Compound & Symmetry & Case & Theory & Remark & Result \\
\hline
I41/amd HfSiO4(101) on F-43m AlAs(110) & - & - & r2SCAN+rVV10 with HSE06 band edges & - & valence band step from AlAs to HfSiO$_{4}$ -2.52 eV; conduction band step from AlAs to HfSiO$_{4}$ 2.79 eV \\
film of cubic SrS(100) on tetragonal BaHfN$_{2}$(001), fit 2 & - & - & r2SCAN+rVV10 with HSE06 band edges & - & valence band step from BaHfN$_{2}$ to SrS -2.06 eV; conduction band step from BaHfN$_{2}$ to SrS -0.786 eV \\
cubic Pd(100)/orthorhombic K$_{2}$Se$_{3}$(010) & - & - & r2SCAN+rVV10 & this method failed a lab check: work of separation & interface separation energy 2.19 J/m² \\
Sc$_{3}$Mn electrode on a-ZrO$_{2}$ & - & - & DFT-r2SCAN & a learned potential made the glass; this method failed a lab check: effective work function on HfO₂ & effective work function 3.58 eV \\
hexagonal Hf$_{3}$Al$_{3}$C$_{5}$(0001)/monoclinic Nb$_{6}$C$_{5}$(021) & - & - & r2SCAN+rVV10 & - & interface separation energy 3.08 J/m²; shortest distance across the interface 1.99 Å; contact potential difference 0.622 eV \\
Zr$_{3}$AlN (zirconium aluminum nitride) & Cmcm, orthorhombic & - & DFT-r2SCAN & - & formation enthalpy -1.09 eV/atom \\
monolayer SnO on Pt(111) & - & - & r2SCAN+rVV10 with HSE06 band edges & the sheet didn't stay whole; this method failed a lab check: a barrier's change between two contacts, against spectra & Schottky barrier to the conduction band 1.75 eV; Schottky barrier to the valence band 2.24 eV \\
ThTiGe$_{3}$ (thorium titanium germanide) & P6$_{3}$/mmc, hexagonal & - & DFT-r2SCAN & - & formation enthalpy -0.69 eV/atom \\
film of tetragonal CaWO$_{4}$(001) on tetragonal ZrO$_{2}$(100), fit 2 & - & - & r2SCAN+rVV10 with HSE06 band edges & - & valence band step from ZrO$_{2}$ to CaWO$_{4}$ -1.02 eV; conduction band step from ZrO$_{2}$ to CaWO$_{4}$ -1.13 eV \\
I4/mcm KN3(112) on I-42m Ag2ZnSnS4(001) & - & - & r2SCAN+rVV10 & - & interface separation energy 0.465 J/m²; shortest distance across the interface 2.39 Å; interface dipole Δ -0.990 eV \\
P63/mmc La(0001) on I4/m Nb5Se4(100), fit 2 & - & - & r2SCAN+rVV10 & - & interface separation energy 1.53 J/m²; shortest distance across the interface 2.91 Å; contact potential difference -0.711 eV \\
tetragonal Ba$_{2}$ZrO$_{4}$(001)/cubic SnTe(100) & - & - & r2SCAN+rVV10 & - & interface separation energy 0.664 J/m²; shortest distance across the interface 2.03 Å; interface dipole Δ -2.09 eV \\
film of hexagonal MoS$_{2}$(0001) on cubic GaAs(111)B, fit 2 & - & - & r2SCAN+rVV10 with HSE06 band edges & - & valence band step from GaAs to MoS$_{2}$ -0.877 eV; conduction band step from GaAs to MoS$_{2}$ -0.736 eV \\
hexagonal C(0001)/hexagonal Li$_{3}$P(0001) & - & - & r2SCAN+rVV10 & - & shortest distance across the interface 2.94 Å; interface dipole Δ 1.08 eV \\
cubic ScPt(110)/cubic SiGe(110) & - & - & r2SCAN+rVV10 & this method failed a lab check: work of separation & interface separation energy 2.69 J/m² \\
film of cubic PbSe(100) on tetragonal ZnF$_{2}$(100) & - & - & r2SCAN+rVV10 with HSE06 band edges & - & valence band step from ZnF$_{2}$ to PbSe 4.68 eV; conduction band step from ZnF$_{2}$ to PbSe -1.16 eV \\
Fddd TiSi2(111) on Pbam Bi2Al4O9(010) & - & - & r2SCAN+rVV10 & - & shortest distance across the interface 1.62 Å; interface dipole Δ 0.486 eV \\
bilayer with MgCl$_{2}$ on top of Sb$_{2}$Te$_{3}$ & - & - & HSE06 with r2SCAN's spin-orbit shift & - & computed bandgap of Sb$_{2}$Te$_{3}$ 0.718 eV; computed bandgap of MgCl$_{2}$ 7.44 eV \\
Ba$_{2}$CaP$_{2}$ (barium calcium phosphide) & P2$_{1}$/c, monoclinic & - & derived from HSE06 and from an estimate of the branch point (r2SCAN+rVV10) & - & shifted BPE referenced to the bottom of the conduction band -1.017 eV \\
film of cubic ZnSe$_{2}$(100) on tetragonal BaTiO$_{3}$(100) & - & - & r2SCAN+rVV10 with HSE06 band edges & - & valence band step from BaTiO$_{3}$ to ZnSe$_{2}$ 1.87 eV; conduction band step from BaTiO$_{3}$ to ZnSe$_{2}$ 0.239 eV \\
tetragonal TaO$_{2}$(100)/cubic MgO(100) & - & - & r2SCAN+rVV10 & this method failed a lab check: work of separation & interface separation energy 1.43 J/m² \\
F-43m ZnSe(100) on P42/nmc Zn3P2(001) & - & - & r2SCAN+rVV10 with HSE06 band edges & - & valence band step from Zn$_{3}$P$_{2}$ to ZnSe -0.695 eV; conduction band step from Zn$_{3}$P$_{2}$ to ZnSe 0.475 eV \\
AlN/AlGaN (Al content 56.25%) heterostructure on AlN(0001) & - & - & HSE06 + SOC & this method failed a lab check: barrier for holes & valence band step from Al$_{0.5625}$Ga$_{0.4375}$N to AlN -0.355 eV \\
Cmcm KCuO2(110) on P-3m1 ZrS2(0001) & - & - & r2SCAN+rVV10 with HSE06 band edges & - & valence band step from ZrS$_{2}$ to KCuO$_{2}$ 0.182 eV; conduction band step from ZrS$_{2}$ to KCuO$_{2}$ 1.45 eV \\
orthorhombic LaOS(110)/rhombohedral KTbS$_{2}$(0001), fit 2 & - & - & r2SCAN+rVV10 & - & interface separation energy 0.823 J/m²; shortest distance across the interface 2.56 Å; interface dipole Δ 1.94 eV \\
La0.5Y0.5ScO3/LaAl0.5Sc0.5O3 on SrTiO3(001) & - & - & a dielectric-dependent hybrid + SOC & - & valence band step from LaAl$_{0.5}$Sc$_{0.5}$O$_{3}$ to La$_{0.5}$Y$_{0.5}$ScO$_{3}$ 0.108 eV; computed bandgap of La$_{0.5}$Y$_{0.5}$ScO$_{3}$ 6.37 eV; computed bandgap of LaAl$_{0.5}$Sc$_{0.5}$O$_{3}$ 6.46 eV \\
cubic Li(111)/rhombohedral Y$_{2}$C(0001) & - & - & r2SCAN+rVV10 & - & interface separation energy 1.25 J/m²; shortest distance across the interface 2.98 Å; contact potential difference -1.13 eV \\
MgBe$_{2}$Te$_{3}$ (magnesium beryllium telluride) & Cmc2$_{1}$, orthorhombic & (100)-oriented surface & DFT-r2SCAN & - & E$_{vac}$ − E$_{VBM}$ 5.95 eV \\
P63/mmc MoS2(0001) on R-3m Sr3P2O8(0001) & - & - & r2SCAN+rVV10 with HSE06 band edges & - & valence band step from Sr$_{3}$P$_{2}$O$_{8}$ to MoS$_{2}$ 0.247 eV; conduction band step from Sr$_{3}$P$_{2}$O$_{8}$ to MoS$_{2}$ -5.84 eV \\
film of orthorhombic GeF$_{2}$(100) on orthorhombic RuAl$_{2}$(101) & - & - & r2SCAN+rVV10 with HSE06 band edges & - & valence band step from RuAl$_{2}$ to GeF$_{2}$ -3.17 eV; conduction band step from RuAl$_{2}$ to GeF$_{2}$ 1.37 eV \\
hexagonal Re(0001)/rhombohedral InBO$_{3}$(10$\bar{1}$1) & - & - & r2SCAN+rVV10 & - & shortest distance across the interface 2.11 Å; interface dipole Δ 0.604 eV \\
cubic HoAs(100)/tetragonal BaSrTi$_{2}$O$_{6}$(110) [perovskite (100)] stack & - & - & r2SCAN+rVV10 with HSE06 band edges & this method failed a lab check: a barrier's change between two metals on one substrate; 4f levels left out & Schottky barrier to the conduction band 0.174 eV; Schottky barrier to the valence band 3.13 eV \\